When the first intermediate in the aqueous oxidation of the Ge-Ge bond of GeH(OH)2-GeH3 (a cluster model of germanium) by H2SO5 (3 further explicit waters, etchant at 1 mol/L, its parts already together, multistep oxidation; at this point: adduct) is calculated with B3LYP-D4/C-PCM, the germanium–germanium separation along the bond to the leaving group is 2.440 Å.